compound; space group; case; method; remark; energy of substitution [eV]
Al5Mo; R-3c, rhombohedral; Hg-for-Al substitution (next to 9 Al and 3 Mo), 1 in 40; MACE-MPA-0 (machine-learned potential); -; 1.23
NiRh2LaB; P2/m, monoclinic; Co-for-Ni substitution, 1 in 6; HSE06; doubtful: it includes the strain energy of another functional's geometry; 0.88
4M-YSeF; -; P-for-Se substitution (site 4 of 4), 1 in 16; r2SCAN+rVV10; -; 3.12
ordered SnS1.5Te0.5; P1, triclinic; As-for-Te substitution (site 1 of 2), 1 in 4; r2SCAN+D3(BJ); doubtful; 0.68
Ag8Ca3; Im-3m, cubic; Au-for-Ag substitution (6-fold site), 1 in 32; r2SCAN+D3(BJ)+SOC; -; -0.69
La2Sn2O7; Fd-3m; As substituting for O (next to 4 La), 1 in 28; r²SCAN; -; 11.56
GaTi2C MAX phase; -; O-for-C substitution, 1 in 8; r2SCAN+D3(BJ); -; -3.64
AgSO4; P-1, triclinic; Br-for-S substitution, 1 in 6; rev-vdW-DF2; doubtful: it includes the strain energy of another functional's geometry; 8.02